LAK run on GaTa₄Se₈ (F4̄3m), r2SCAN structure finished: G/A (ballistic) across (001) = 0.165 ×10¹⁵ S/m², G/A (ballistic) across (110) = 0.156 ×10¹⁵ S/m², G/A (ballistic) across (111) = 0.151 ×10¹⁵ S/m²